- Al4TiO8 in C2/m: HSE formation energy -3.15 eV per atom
- Sc4Fe2PdHg intermetallic in R-3m: r²SCAN formation energy -0.26 eV per atom